Computed values

H at the Σ19(331)[1-10] STGB in fcc Cu, one solute atom per 1.11 nm² by GGA-PBEsol (remark: the same calculation in r2SCAN missed its lab check) -> ΔE_seg for the lowest-energy segregation site, bulk Cu interstitial reference (negative = attractive) -0.23 eV